Simulation summary

MgZnO2 (P3m1), neutral O vacancy (site 5 of 6), 36-atom cell, from the pure elements / PBEsol / formation enthalpy: 5.4 eV
SnGeO4 (P2/c), point defect N_O (next to 1 Ge and 2 Sn), 1 in 16 / MACE-MPA-0+D3(BJ) (machine-learned potential) / substitution energy: 4.4 eV
TiVSiGe (Cm) / LDA (remark: doubtful: it includes the strain energy of another functional's geometry) / alloy formation enthalpy from the Pmm2 parent compounds TiVGe2 and TiVSi2: 11.52 meV/atom
Ga2Ta3 intermetallic (P4/mbm), (100)-oriented surface, 6.8 Å film / PBEsol / surface energy per unit area: 2.9 J/m^2